Simulation summary

orthorhombic InAlAsSb [Pmm2] (-1.2% uniaxial strain along [010]) was studied in PBEsol, where its atomic volume equals 28.2 Å³ per atom.
Cu3AsSeS3 [R3m] was studied in PET-OMat-S (machine-learned potential), where its bulk modulus B0 equals 70 GPa.